First-principles data

PBEsol predicts that the band of the bend of OH bonded to Si (mixed with the symmetric Si-O stretch of OH bonded to Si; the 3rd highest in wavenumber of 3 such; one mode per cell) at the reacting site after the step Si-O-H* + HfCl4 → Si-O-HfCl3* + HCl (earlier: SiCl4 binds at O-H and loses Cl as HCl, then H2O replaces the grafted group's Cl with OH, releasing HCl (three times)) on low-cristobalite SiO$_2$(101) (single-silanol coverage: 4.9 nm⁻²) (1.6 nm² cell) (remark: not checked against measurements; the product may have lower forms; rough, from few k-points) has an infrared band strength per cell, summed over the two in-plane axes of 220 km/mol.